DFT results

Compound, Space group, Case, observed, Theory, Result
frankdicksonite (BaF₂), -, "(111) slab, 14.5 Å film", "surface energy 0.28 J/m² ((111) face, extrapolated to 0 K, cleavage or contact angle)", SevenNet-0 (machine-learned potential), surface energy γ 0.30 J m-2
Ta₃S₅Te, "Cm, #8", "sheet, 1 layer", -, PBE+D3(BJ), calculated band gap E_g 0.00 eV